Q: What does r²SCAN+rVV10 give for a surface N atom (bonded to 3 Si, and to Hf of the adsorbate; 1.2 Å below the adsorbate-free surface's top heavy atom) beside the adsorbed product of the step N-Hf(NH2)(NMe2)2* + NH3 → N-Hf(NH2)2(NMe2)* + HNMe2 (earlier: Hf(NMe2)4 binds at N-H and loses NMe2 as HNMe2, then NH3 replaces the grafted group's NMe2 with NH2, releasing HNMe2) on NH2- and NH-covered beta-phase Si3N4(0001) (6.0 and 6.0 per nm², respectively) (coverage 0.67 per nm²) (remark: the product may have lower forms)?
A: The distance from N to its nearest bonded Si neighbour is 1.73 Å, the largest bond length d(N–Si) is 1.77 Å and the interatomic distance of the N-Hf bond (substrate to adsorbate) is 2.75 Å.